{"formula": "hafnium tin sulfide (HfSnS4)", "sg": "No. 74", "case": "hafnium-site indium, 1/4 substitution", "xc": "MACE-MPA-0 (machine-learned potential)", "ΔE_sub [eV]": 3.97}
{"formula": "cobalt zirconium silicide (Co2ZrSi2)", "sg": "No. 139", "case": "cobalt-site molybdenum, 1/10 substitution", "xc": "DFT-LDA", "remark": "doubtful: it includes the strain energy of another functional's geometry", "ΔE_sub [eV]": 2.19}
{"formula": "indium gallium aluminum antimonide (InGa5AlSb7)", "sg": "No. 8", "case": "antimony-site germanium (site 4 of 7), 1/21 substitution", "xc": "r²SCAN+SOC", "remark": "doubtful: it includes the strain energy of another functional's geometry", "ΔE_sub [eV]": 0.56}
{"formula": "monoclinic tungsten trioxide", "sg": "No. 14", "case": "tungsten-site rhenium (site 1 of 2), 1/8 substitution", "xc": "MS1", "remark": "doubtful: it includes the strain energy of another functional's geometry", "ΔE_sub [eV]": 2.78}
{"formula": "Y-Ga-Bi compound Y10Ga3Bi3", "sg": "No. 189", "case": "yttrium-site lutetium (next to 3 Bi, 2 Ga and 10 Y), 1/20 substitution", "xc": "hybrid DFT (HSE06)", "ΔE_sub [eV]": 0.23}
{"formula": "Ga7N3As4", "sg": "R3", "case": "P substituting for N, 1 in 6", "xc": "mBEEF", "remark": "doubtful: it includes the strain energy of another functional's geometry", "ΔE_sub [eV]": -0.41}
{"formula": "Nb2C (diniobium carbide)", "sg": "No. 164", "case": "niobium-site aluminum, 1/18 substitution", "xc": "MACE-MPA-0 (machine-learned potential)", "ΔE_sub [eV]": 1.36}
{"formula": "YAgCu", "sg": "I4mm", "case": "Sc substituting for Y, 1 in 9", "xc": "DFT (PBEsol)", "ΔE_sub [eV]": 0.01}